Calculated properties

formula; space group; case; theory; remark; result
HfZrO4; Pc; Y on Zr's site, polar orthorhombic phase, Hf and Zr in alternate (001) planes, charge +1, spin 1, about C1 symmetry, nucleus: Zr with 7 O at 2.08 to 2.19 Å, 2.13 Å from the atom with the most spin; r²SCAN on HSE06 geometries; a lower, rearranged state exists; "⁹¹Zr quadrupole coupling constant C_Q 9.88 MHz; N↑ − N↓ in the atom's Voronoi cell -0.022 electrons"
monoclinic ZrO2; P21/c; Mg on Zr's site next to a vacancy of O, charge +1, spin 1/2, on the O site with 3 Zr at a mean 2.09 Å, about C1 symmetry, nucleus: Zr with 7 O at 2.09 to 2.34 Å, 3.9 Å from the atom with the most spin; hybrid DFT (HSE06); "this charge is never the stable one; the sign means little, as η is near 1"; "⁹¹Zr quadrupole coupling constant C_Q -32.6 MHz; EFG asymmetry parameter η 0.90"